- BN (F-43m), B on N's site, charge 0, spin 1, about Cs symmetry: DD-PBE0 on HSE06 geometries (remark: the ground state is unsure) summed spin population Σρ(B) 1.53 electrons, summed spin population Σρ(N) 0.47 electrons
- rock-salt MgO, B_Mg-Ga_Mg pair, spin-1/2 center with charge +1, near-Cs symmetry: hybrid DFT (HSE06) (remark: this charge is never the stable one) summed spin population Σρ(B) 0.66 electrons, summed spin population Σρ(Ga) 0.00 electrons, summed spin population Σρ(Mg) 0.05 electrons, summed spin population Σρ(O) 0.29 electrons
- hafnon (HfSiO4), B_Si-H_i pair, spin-1/2 center with charge -1 and roughly C1 symmetry: DD-PBE0 on HSE06 geometries (remark: this charge is never the stable one) summed spin population Σρ(B) 0.44 electrons, summed spin population Σρ(H) 0.00 electrons, summed spin population Σρ(Hf) 0.07 electrons, summed spin population Σρ(O) 0.33 electrons, summed spin population Σρ(Si) 0.15 electrons